formula & symmetry & case & method & remark & result \\
\hline
Ge3Pu (111) surface & #221 & 9.7-Å-thick slab & DFT (PBEsol) & not the ground state & spin polarisation near the Fermi level 68.46 %; largest spin moment on one atom 4.785 μB \\
MnCo2Sn & Fm-3m & Rh substituting for Co, 1 in 16 & optPBE-vdW & doubtful: the average over energy may be far from the value at the Fermi level itself, and can even change the other way & spin polarisation near the Fermi level 53.22 % \\
TaCo3 & I4/mmm & Pd substituting for Co (site 3 of 3), 1 in 24 & DFT (PBEsol) & - & spin polarisation near the Fermi level -23.34 %; largest spin moment on one atom 0.714 μB \\
Co2Ga4Mn & #123 & B_i^× center, periodic cell with 28 atoms & DFT (r2SCAN) & doubtful: the run may have ended in a false, metastable or unconverged electronic or spin state & spin polarisation near the Fermi level -1.49 %; net spin moment of the cell 2.555 μB \\
Ba2CuIrO6 & #225 & - & DFT (r2SCAN) & - & spin polarisation near the Fermi level -6.32 %; largest spin moment on one atom 1.284 μB \\
AuCu3 & P63/mmc & Mn substituting for Cu, 1 in 18 & hybrid DFT (HSE06) & - & spin polarisation near the Fermi level -2.42 %; net spin moment of the cell 4.447 μB; largest spin moment on one atom 4.432 μB \\
FePt2 (11-20) surface & #194 & 8.6-Å-thick slab & DFT (PBEsol) & doubtful & spin polarisation near the Fermi level -49.07 % \\
Mn3FeAl4 & P4/mmm & Ni substituting for Fe, 1 in 4 & DFT (PBEsol) & doubtful & spin polarisation near the Fermi level -30.78 %; net spin moment of the cell 26.25 μB \\
Fe2MnNi3 (100) surface & #129 & 3.5-Å-thick slab & DFT (LDA) & doubtful & spin polarisation near the Fermi level -56.20 % \\
CFe2RuSc & #123 & Vac_Ru^× center, periodic cell with 30 atoms & DFT (r2SCAN) & - & spin polarisation near the Fermi level -52.57 %; net spin moment of the cell 22.56 μB; largest spin moment on one atom 2.343 μB \\
Ga2Mg6Mn (10-10) surface & #189 & 13.9-Å-thick slab & MS1 & not the ground state; doubtful & spin polarisation near the Fermi level -22.37 % \\
Mn3Fe2Co & - & (010) film, about 8 Å thick (on the ordered crystal's own axes), with Cr for the outermost Mn & DFT (PBEsol) & doubtful: the cells may be in different spin or electronic states, so their differences needn't come from the stated change & spin polarisation near the Fermi level -4.17 %; largest spin moment on one atom 2.371 μB \\
rock-salt erbium monosulfide (110) surface & - & 9.7-Å-thick slab & DFT (PBEsol) & not the ground state & spin polarisation near the Fermi level -94.22 %; largest spin moment on one atom 2.439 μB \\
CoSc3Zn2 & #123 & - & DFT (PBEsol) & - & spin polarisation near the Fermi level 2.34 %; shear modulus (Hill average) 48.48 GPa; Young's modulus (Hill average) 124.1 GPa; elastic constant C11 152.3 GPa; elastic constant C12 59.56 GPa; elastic constant C13 74.91 GPa \\
Heusler Co2FeGe & #225 & Ag_Fe center, 1/8 substitution & DFT (r2SCAN) & doubtful & spin polarisation near the Fermi level 21.67 % \\
CuPd3 & - & (0001)-oriented slab, about 9 Å thick, with manganese in place of the outermost copper & SOGGA & - & spin polarisation near the Fermi level -4.72 %; largest spin moment on one atom 4.017 μB \\
MnAu2Zn & - & (110) film, about 9 Å thick, with Ag for the outermost Au & DFT (r2SCAN) & doubtful & spin polarisation near the Fermi level -7.44 % \\
FeSb2O6 & P42/mnm & (100) surface, 9.4 Å film & DFT (LDA) & doubtful & spin polarisation near the Fermi level -67.02 % \\
Ti2WMn3 & P4/mmm & - & DFT (r2SCAN) & - & spin polarisation near the Fermi level -44.59 %; largest spin moment on one atom 1.496 μB \\
GdTe3 & - & Se substituting for Te (6-fold site) in a sheet, 1 in 24 & hybrid DFT (HSE06) & doubtful & spin polarisation near the Fermi level 2.71 % \\
AuCoNSr2 & #123 & Vac_Co^× center, periodic cell with 30 atoms & r2SCAN+rVV10 & doubtful & spin polarisation near the Fermi level -4.66 %; net spin moment of the cell 1.526 μB; largest spin moment on one atom 1.353 μB \\
Cu3Au-type MnPt3 & - & Si_Pt center, 1/24 substitution & LDA (VWN) & - & spin polarisation near the Fermi level 44.47 %; net spin moment of the cell 33.6 μB; largest spin moment on one atom 3.688 μB \\
Cu2MnNi (100) surface & #119 & 3.6-Å-thick slab & r2SCAN+rVV10 & doubtful & spin polarisation near the Fermi level -12.55 % \\
CaFeRuSi2 & #119 & Vac_Si^× center, periodic cell with 25 atoms & hybrid DFT (HSE06) & - & spin polarisation near the Fermi level 6.15 %; net spin moment of the cell 10.02 μB; largest spin moment on one atom 2.978 μB \\
Co2Ni & - & (001)-oriented slab, ~10 Å thick ({100} of the parent cubic lattice) & DFT (PBEsol) & doubtful & spin polarisation near the Fermi level -80.33 % \\
AuCo3Sn2 (10-10) surface & #164 & 3.7-Å-thick slab & r2SCAN+rVV10 & - & spin polarisation near the Fermi level -9.94 %; largest spin moment on one atom 2.140 μB \\
FeN3Pt3Ti6V2 & #12 & - & DFT (r2SCAN) & - & spin polarisation near the Fermi level 17.75 %; largest spin moment on one atom 2.270 μB; energy of mixing from Ti2VPtN and Ti2FePtN in the P4/mmm structure -15.96 meV/atom \\
Ni2In3 & P-3m1 & Mn substituting for In (11-fold site), 1 in 18 & GAM & - & spin polarisation near the Fermi level -0.95 %; net spin moment of the cell 4.438 μB; largest spin moment on one atom 4.071 μB \\
Al12Cr & - & (001)-oriented slab, about 8 Å thick, with gallium in place of the outermost aluminum & DFT (PBEsol) & - & spin polarisation near the Fermi level -10.18 % \\
Br6MnRbV & #149 & H_i^× center, periodic cell with 27 atoms & DFT (r2SCAN) & - & spin polarisation near the Fermi level 100 %; net spin moment of the cell 22 μB; largest spin moment on one atom 4.588 μB \\
GeMoNi14 & #123 & Cu_Ni center (site 4 of 5), 1/28 substitution & DFT (r2SCAN) & doubtful: the average over energy may be far from the value at the Fermi level itself, and can even change the other way & spin polarisation near the Fermi level -49.73 % \\
Fe3Ni2Pt4 (100) surface & #12 & 7.8-Å-thick slab & DFT (r2SCAN) & doubtful & spin polarisation near the Fermi level -47.32 % \\